{"formula": "LiCuGeSe3", "sg": "P1, triclinic", "xc": "hybrid DFT (HSE06)", "calculated band gap [eV]": 1.35}
{"formula": "Ba2AuP", "sg": "R3m", "xc": "LC-ωPBE+SOC", "lowest q = 0 optical phonon frequency ν_opt (minus sign if imaginary) [cm⁻¹]": 43.82}